HSE06 + SOC predicts that the interface of Al0.0625Ga0.9375N with In0.125Al0.375Ga0.5N grown on GaN(0001) (remark: this method failed a lab check: barrier for holes) has a barrier height for holes going from Al0.0625Ga0.9375N to In0.125Al0.375Ga0.5N of 0.123 eV.

r²SCAN+rVV10 predicts that the CaCl2(100)/Sb2TeSe2(0001) interface has an interface dipole potential step ΔV of 0.32 eV.

r²SCAN with HSE06 band edges predicts that N on O's site in RbTmP4O12 (space group P21/c) (site 4e at 0.27 0.05 0.6, in the growth that favours it most) (remark: further charges may be stable) has a formation energy for E_F in the middle of the band gap of 1.23 eV.

r²SCAN + SOC gives MnAs3 (space group Pnma) an orbital moment per Mn atom (M ∥ a) of 0.018 μ_B and a local orbital moment on Mn for spin quantisation along the c axis of 0.017 μ_B.

r²SCAN + SOC gives MnZn6Al (space group P4/mmm) a magnetic anisotropy energy density of 0.054 MJ/m³ and a magnetic anisotropy ΔE of 0.039 meV per magnetic atom.

r²SCAN + SOC predicts that YSc2Fe (space group P4/mmm) has a magnetic anisotropy energy density of -0.019 MJ/m³ and a magnetic anisotropy ΔE of -0.011 meV per magnetic atom.

DFT (r2SCAN) gives a neutral Ti vacancy (V_Ti) in tetragonal PbTiO3 (space group P4mm) (Ti-rich) an E_f (unrelaxed) of 16.36 eV.

HSE06 + SOC predicts that holes in MnAlSi (space group Pnma) has a S at carrier concentration 1e+18 cm⁻³ and T = 300 K of 612 uV/K, a S at carrier concentration 1e+19 cm⁻³ and T = 300 K of 415 uV/K, a S at carrier concentration 1e+20 cm⁻³ and T = 300 K of 225 uV/K and a S at carrier concentration 1e+21 cm⁻³ and T = 300 K of 79 uV/K.

DFT (r2SCAN) predicts that the 197Au Mössbauer spectrum of Ca8PdAu2 (space group C2/m) has an Au quadrupole splitting of -1.52 mm/s, a main component V_zz of the EFG tensor at Au of -13.7 ×10²¹ V/m² and an electric field gradient asymmetry η at the gold nucleus of 0.53.

r²SCAN+rVV10 gives BaAu3As3 (space group Pm-3n) a main component V_zz of the EFG tensor at Au of 6.87 ×10²¹ V/m², an electric field gradient asymmetry η at the gold nucleus of 0.00, an absolute value of eQV_zz/h at the gold nucleus of 90.9 MHz and a highest nuclear quadrupole resonance frequency of gold of 45.4 MHz.

HSE06 + SOC gives conduction electrons in beta-Sn2P2O7 (space group P-1) a S at carrier concentration 1e+21 cm⁻³ and T = 300 K of 4 uV/K.

DFT (r2SCAN) gives Ce3Co11B4 (space group P6/mmm) a μ_B of -0.03 μ_B.

DFT (r2SCAN) gives SrAg2GeS4 (space group I222) a root-mean-square displacement of Ag along one axis at 298 K of 0.159 angstrom, a root-mean-square displacement of Sr along one axis at 298 K of 0.131 angstrom, a root-mean-square displacement of Ge along one axis at 298 K of 0.098 angstrom and a root-mean-square displacement of S along one axis at 298 K of 0.115 angstrom.

r²SCAN with hybrid band edges predicts that amorphous Sr0.9Tb0.1O1.05 on GaN (remark: a learned potential made the glass; this method failed a lab check: barrier for electrons; 4f levels left out) has a barrier height for electrons going from GaN to Sr0.9Tb0.1O1.05 of 1.541 eV.

hybrid DFT (HSE06) gives Ra3GaO5 (space group I4/mcm) a max. abs. magnetic moment per O atom (within atomic spheres) of 0.84 μ_B.

r²SCAN with HSE06 band edges predicts that N on O's site in SrCa3Hf4O12 (space group Pm) (site 2c at 0.69 0.31 0.66, in the growth that favours it most) (remark: further charges may be stable) has a ΔE_f(q = +1) with the Fermi energy at the VBM of 0.61 eV.

r²SCAN + SOC predicts that Ba2MnPt3Sb4 (space group P-4m2) has a magnetic anisotropy energy density of -0.055 MJ/m³ and a magnetic anisotropy ΔE of -0.083 meV per magnetic atom.

r²SCAN+rVV10 gives BaEuHgTe3 (space group Cmcm) a main component V_zz of the EFG tensor at Hg of -10.9 ×10²¹ V/m², an electric field gradient asymmetry η at the mercury nucleus of 0.84, an absolute value of eQV_zz/h at the mercury nucleus of 102 MHz and a highest nuclear quadrupole resonance frequency of mercury of 56.4 MHz.

DFT (r2SCAN) predicts that Yb3Si5 on InGaP2(001) has a γ_int of -0.41 J m-2.

r²SCAN+rVV10 shifted to the HSE06 gap predicts that Pd2N2F3 (space group C2/m) has a refractive index at a wavelength of 589 nm of 1.77.

r²SCAN with HSE06 band edges gives a Ba interstitial (Ba_i) in BaAl4O7 (space group Pmn2_1) (at the defect's most favorable μ limit) (remark: further charges may be stable) a ΔE_f(q = +2) with the Fermi energy at the VBM of -5.04 eV and a ΔE_f(q = +1) with the Fermi energy at the VBM of 0.20 eV.

DFT (r2SCAN) predicts that the 189Os Mössbauer spectrum of AgCuOsCl6 (space group P-31c) has an Os quadrupole coupling constant of 1.12 mm/s, a main component V_zz of the EFG tensor at Os of 1.57 ×10²¹ V/m² and an electric field gradient asymmetry η at the osmium nucleus of 0.00.

DFT (r2SCAN) predicts that K2RuOs3O12 (space group C2) has a main component V_zz of the EFG tensor at Ru of -0.92 ×10²¹ V/m².

DFT (r2SCAN) gives Cr2FeNi (space group Cmm2) a main component V_zz of the EFG tensor at Fe of 4.05 ×10²¹ V/m², an electric field gradient asymmetry η at the iron nucleus of 0.89, a main component V_zz of the EFG tensor at Ni of 1.60 ×10²¹ V/m², an electric field gradient asymmetry η at the nickel nucleus of 0.42, an absolute value of eQV_zz/h at the nickel nucleus of 6.25 MHz and a highest nuclear quadrupole resonance frequency of nickel of 3.22 MHz.